{"compound": "Zr2Fe3Si", "space_group": "R-3m", "method": "DFT (PBE)", "calculated band gap [eV]": 0.00}
{"compound": "MnCs2F5", "space_group": "P4/mmm", "method": "r2SCAN+U+rVV10", "density [g/cm³]": 4.11, "energy above competing phases [meV/atom]": -21}